{"formula": "MnScThO5", "sg": "I4mm", "xc": "r2SCAN+U", "mass per unit volume [g/cm³]": 6.98, "ΔE vs. competing phases [meV per atom]": 232}